| Compound | Space group | Functional | Elastic stiffness coefficient c33 [GPa] | Elastic stiffness coefficient c44 [GPa] | Poisson's ratio from the Hill-averaged bulk and shear moduli | Polycrystalline longitudinal sound velocity [km/s] | Transverse elastic wave velocity in the polycrystal [km/s] | θD^el [K] |
|---|---|---|---|---|---|---|---|---|
| trigonal ordered Pb2CdSe2.5Te0.5 | P-3m1, no. 164 | GGA-PBEsol | 81.88 | 35.43 | 0.299 | 3.380 | 1.810 | 200.6 |
| hexagonal CScSeY | P-6m2, no. 187 | GGA-PBEsol | 230.8 | 82.05 | 0.227 | 6.382 | 3.793 | 479.4 |